Simulation summary

r2SCAN+rVV10 gives a shorted metal-ferroelectric-metal structure of Pca2_1 Hf<sub>0.5</sub>Zr<sub>0.5</sub>O<sub>2</sub>(001) with Mo(110) as top and bottom electrodes (8 cation planes thick, ordered alloy, bcc Mo strained to fit the film, abrupt single-domain model, polarization counted from cubic fluorite, with V in place of all the outermost cations and 1/2 O added for each outermost cation at its top interface) (remark: not checked against measurements; sensitive to spin) a change in mean electron barrier of both interfaces on polarization reversal (P<sub>up</sub> − P<sub>down</sub>) of 0.17 eV.